According to r2SCAN, HfTa5Nb6 (space group Immm) has an average volume per atom of 18.3 Å³/atom. According to r2SCAN, ZrTiZn6 (space group P-6m2) has an average volume per atom of 15.3 Å³/atom.